Computed values

* Ti2MnS4 (C2/m), at a pressure of 2 GPa: TM mean density of states in a window of roughly ±0.2 eV centred on EF 0.496 states/eV per atom, degree of spin polarisation around EF -34.88 %, highest spin magnetic moment among all atomic sites 3.128 Bohr magnetons
* Hf4C2AsS (P-6m2): revTPSS mean density of states in a window of roughly ±0.2 eV centred on EF 0.319 states/eV per atom
* HfMoWN3 (Imm2), at 7.5 GPa: SOGGA mean density of states in a window of roughly ±0.2 eV centred on EF 0.514 states/eV per atom
* AlCuOSe (P4/nmm): LDA mean density of states in a window of roughly ±0.2 eV centred on EF 0.253 states/eV per atom
* Sc4AsSe3 (Cmmm), +3% uniaxial deformation along [010]: PBEsol mean density of states in a window of roughly ±0.2 eV centred on EF 0.475 states/eV per atom, strain energy Es 9.494 meV per atom, longitudinal stress in uniaxial tension (+) or compression (−) 5.107 GPa
* Sn2AuCu5 (Amm2), biaxially strained by -1.5% in the (001) plane: PBEsol mean density of states in a window of roughly ±0.2 eV centred on EF 0.253 states/eV per atom, strain energy Es 3.106 meV per atom, mean in-plane stress (negative in compression) -2.225 GPa
* Sc4As2SbSe (P2/m), biaxially strained by +3.6% in the (001) plane, cell otherwise fixed: PBEsol mean density of states in a window of roughly ±0.2 eV centred on EF 0.319 states/eV per atom, strain energy Es 30.66 meV per atom, mean in-plane stress (negative in compression) 6.160 GPa
* Co2YBaO5 (P4/mmm), spin-unpolarized: r2SCAN+rVV10 mean density of states in a window of roughly ±0.2 eV centred on EF 0.639 states/eV per atom
* Y3Sc3C2 (C2/m), C2/m order with 61% unlike pairs: TM mean density of states in a window of roughly ±0.2 eV centred on EF 1.200 states/eV per atom
* CoFeCrYC (Pmmm), biaxially strained by -4.5% in the (001) plane, cell otherwise fixed: HSE06 mean density of states in a window of roughly ±0.2 eV centred on EF 0.316 states/eV per atom, degree of spin polarisation around EF -67.62 %, highest spin magnetic moment among all atomic sites 1.983 Bohr magnetons
* NiAuBa2Sb2 (P-6m2): HSE06 mean density of states in a window of roughly ±0.2 eV centred on EF 0.237 states/eV per atom, G_Hill 23.35 GPa, isotropic Young's modulus in the Voigt–Reuss–Hill (VRH) scheme 60.90 GPa, elastic modulus C11 96.93 GPa, elastic modulus C12 60.45 GPa, elastic modulus C13 24.16 GPa
* Co3CuAl4 (P3m1): HSE06 mean density of states in a window of roughly ±0.2 eV centred on EF 0.256 states/eV per atom, degree of spin polarisation around EF 21.01 %, highest spin magnetic moment among all atomic sites 2.026 Bohr magnetons
* Nb2VN3 (R32): WC mean density of states in a window of roughly ±0.2 eV centred on EF 0.148 states/eV per atom
* PtSnHfTe6 (P3m1): r2SCAN+rVV10 mean density of states in a window of roughly ±0.2 eV centred on EF 0.279 states/eV per atom
* PtLuCd2 (Cmcm), in the unit cell of Cd2LaPt: r2SCAN+SOC mean density of states in a window of roughly ±0.2 eV centred on EF 0.452 states/eV per atom
* Al2Co4Si3Ge (Cm), at a pressure of 5 GPa: optPBE-vdW mean density of states in a window of roughly ±0.2 eV centred on EF 0.307 states/eV per atom
* Ca3Sr2Ba (P4/mmm): PBEsol mean density of states in a window of roughly ±0.2 eV centred on EF 1.451 states/eV per atom
* Bi2CoLa4 (I4/mmm): HSE06 mean density of states in a window of roughly ±0.2 eV centred on EF 0.647 states/eV per atom
* TaPt7 (C2/m): LDA mean density of states in a window of roughly ±0.2 eV centred on EF 0.722 states/eV per atom
* V2AlC MAX phase (P63/mmc), +1.5% biaxial strain in the (10-10) plane: r2SCAN mean density of states in a window of roughly ±0.2 eV centred on EF 0.558 states/eV per atom, strain energy Es 6.419 meV per atom, mean in-plane stress (negative in compression) 5.618 GPa
* CaInBr6 (Fm-3m): HSE06 mean density of states in a window of roughly ±0.2 eV centred on EF 0.980 states/eV per atom
* CoNi3Ge2 (P4mm), +2.4% biaxial strain in the (001) plane, other dimensions held: LAK mean density of states in a window of roughly ±0.2 eV centred on EF 0.742 states/eV per atom, strain energy Es 15.72 meV per atom, mean in-plane stress (negative in compression) 7.681 GPa
* HfMnIrRh (F-43m): LAK mean density of states in a window of roughly ±0.2 eV centred on EF 0.212 states/eV per atom, Fermi velocity averaged over the Fermi surface 5.033 10⁵ m/s, degree of spin polarisation around EF 85.96 %, highest spin magnetic moment among all atomic sites 4.062 Bohr magnetons
* Cu6CoNi (P-6m2): MGGAC mean density of states in a window of roughly ±0.2 eV centred on EF 0.446 states/eV per atom, highest spin magnetic moment among all atomic sites 1.979 Bohr magnetons